Calculated properties

| Compound | Case | Theory | Remark | Total electron-impact ionization cross section Q_ion(70 eV) [Å²] | Total electron-impact ionization cross section Q_ion(100 eV) [Å²] | Total electron-impact ionization cross section Q_ion(200 eV) [Å²] | Total electron-impact ionization cross section Q_ion(500 eV) [Å²] | Total electron-impact ionization cross section Q_ion(1000 eV) [Å²] |
|---|---|---|---|---|---|---|---|---|
| gaseous IrCl(CO)3 | name: tricarbonylchloroiridium | binary-encounter-Bethe (BEB) theory on G0W0 levels//ωB97X-D3(BJ) | not checked against measurements | 18.5 | 18.3 | 15.1 | 9.13 | 5.61 |
| gaseous Co(SiCl3)(CO)3 | name: tricarbonyl(trichlorosilyl)cobalt | binary-encounter-Bethe (BEB) theory on G0W0 levels//ωB97X-D3(BJ) | not checked against measurements | 24.6 | 24.7 | 20.7 | 12.8 | 7.95 |
| gaseous Se(SH) | name: (sulfanyl)selenium | binary-encounter-Bethe (BEB) theory on G0W0 levels//ωB97X-D3(BJ) | not checked against measurements | 8.71 | 8.02 | 5.87 | 3.23 | 1.91 |
| gaseous Pd(allyl)F | name: (allyl)fluoropalladium | binary-encounter-Bethe (BEB) theory on G0W0 levels//ωB97X-D3(BJ) | not checked against measurements | 15.0 | 15.0 | 12.6 | 7.72 | 4.77 |
| gaseous MoCl5(NMe3) | name: pentachloro(trimethylamine)molybdenum | binary-encounter-Bethe (BEB) theory on G0W0 levels//ωB97X-D3(BJ) | not checked against measurements | 34.3 | 33.0 | 25.7 | 14.8 | 8.90 |
| gaseous TaF4(NiPr2) | name: (diisopropylamido)tetrafluorotantalum | binary-encounter-Bethe (BEB) theory on G0W0 levels//ωB97X-D3(BJ) | not checked against measurements | 26.5 | 26.8 | 22.5 | 13.9 | 8.57 |
| gaseous SH(OEt) | name: ethoxohydridosulfur | binary-encounter-Bethe (BEB) theory on G0W0 levels//ωB97X-D3(BJ) | not checked against measurements | 11.5 | 11.2 | 8.91 | 5.23 | 3.17 |
| gaseous RuCl3Br | name: bromotrichlororuthenium | binary-encounter-Bethe (BEB) theory on G0W0 levels//ωB97X-D3(BJ) | not checked against measurements; a ground state's spin is unsure | 19.6 | 18.8 | 14.7 | 8.49 | 5.11 |
| gaseous AlMe2(CH2SiMe3) | name: dimethyl(trimethylsilylmethyl)aluminium | binary-encounter-Bethe (BEB) theory on G0W0 levels//ωB97X-D3(BJ) | not checked against measurements | 26.2 | 24.9 | 19.1 | 10.9 | 6.50 |